| crystal | system | method | remark | result |
|---|---|---|---|---|
| anatase TiO2 with 3 Ga for Ti and 1 interstitial Ga in 12 formula units | lowest arrangement found, stress-free, space group P1, the ideal anatase cell's axes a ≤ b | r²SCAN+rVV10 | this method missed its lab check | soft-mode share of the ionic permittivity along b 0.26; soft-mode share of the ionic permittivity along c 0.16 |
| (111)-oriented SrTiO3/CaHfO3 perovskite superlattice | 3/1 layers, relaxed at zero stress, R3, referred to pseudocubic axes, a ≤ b ≤ c | DFT (LDA) | the same calculation in r2SCAN+rVV10 missed its lab check; the cell is polar, so this may be a frozen ferroelectric's response; omits the quantum motion that keeps real SrTiO3 non-polar | soft-mode share of the ionic permittivity along b 0.30 |